## L12 MnPt3(111) slab (space group Pm-3m), 15.6 Å film
PBEsol results
mean nearest-neighbour distance: 2.716 Å
distance between the top and bottom atomic planes of the slab: 13.46 Å
minimum distance between any two atoms: 2.684 Å

## TaN (space group P-62m), (10-10) surface, 15.1 Å film
PBE results
mean nearest-neighbour distance: 2.047 Å
distance between the top and bottom atomic planes of the slab: 13.57 Å
minimum distance between any two atoms: 1.927 Å

## HfRu, (110) film, about 11 Å thick, with Li for the outermost Hf
PBEsol results
mean nearest-neighbour distance: 2.644 Å

## alpha-gallium nitride(10-10) slab, 8.4 Å film
PBE results
mean nearest-neighbour distance: 1.895 Å
distance between the top and bottom atomic planes of the slab: 6.465 Å
minimum distance between any two atoms: 1.831 Å

## PtCdPb (space group P4/nmm), (100) surface, 14.2 Å film
PBE results
mean nearest-neighbour distance: 2.779 Å
distance between the top and bottom atomic planes of the slab: 12.44 Å
minimum distance between any two atoms: 2.695 Å

## fluorite-type PtSn2(111) slab (space group Fm-3m), 11.3 Å film
PBE results
mean nearest-neighbour distance: 2.785 Å
distance between the top and bottom atomic planes of the slab: 9.413 Å
minimum distance between any two atoms: 2.732 Å

## ordered AlP0.6Sb0.4(11-20) slab (space group R3m), 4.1 Å film
PBE results
mean nearest-neighbour distance: 2.379 Å
distance between the top and bottom atomic planes of the slab: 3.071 Å
minimum distance between any two atoms: 2.304 Å

## NbW(010) slab (space group Cmmm), 6.8 Å film
PBEsol results
mean nearest-neighbour distance: 2.733 Å
distance between the top and bottom atomic planes of the slab: 4.576 Å
minimum distance between any two atoms: 2.686 Å

## W2MoSi6, (001) film, about 10 Å thick ({100} on the underlying tetragonal axes), with Nb for the outermost W
PBE results
mean nearest-neighbour distance: 2.595 Å
thickness d from the bottommost to the topmost atom: 8.087 Å
d_NN between a substituted site and the rest of the film: 2.629 Å

## NiAl (nickel monoaluminide), (110) film, about 10 Å thick, with Sn for the outermost Al
PBEsol results
mean nearest-neighbour distance: 2.459 Å
thickness d from the bottommost to the topmost atom: 8.987 Å
d_NN between a substituted site and the rest of the film: 2.542 Å

## BaAg2SnSe4(001) slab (space group I222), 12.9 Å film
PBE results
mean nearest-neighbour distance: 2.667 Å
distance between the top and bottom atomic planes of the slab: 11.64 Å
minimum distance between any two atoms: 2.507 Å

## CsCl-type PdCu(110) slab, 18.8 Å film
PBEsol results
mean nearest-neighbour distance: 2.556 Å
distance between the top and bottom atomic planes of the slab: 16.72 Å
minimum distance between any two atoms: 2.539 Å